Calculated properties

| Formula | System | Method | Remark | Energy of the transition state relative to the gas-phase reactant [eV] |
|---|---|---|---|---|
| reaction HCOOH* → HCOO* + H* on Ru(0001) precovered with 1.3 DMPD per nm² | 1.59 nm² cell, dmpd: 2,4-dimethylpentadienyl | optB88-vdW//rev-vdW-DF2 | the same calculation in rev-vdW-DF2 missed its lab check on clean surfaces' barriers; any barrier to entering the layer is left out | -0.70 |